triclinic C$_{18}$H$_{12}$CuKN$_2$O$_2$(010) surface in P$\bar{1}$, outermost layer H, subsurface H (out of CH), a half layer of H, C, a half layer of C, C (out of C$_2$H), a half layer of C, a half layer of C, H, CH (out of C$_2$H), a half layer of C, H, N, a half layer of H, C (out of CH), H, 2 C, C and H; r2SCAN+rVV10; surface energy: 0.2 J/m2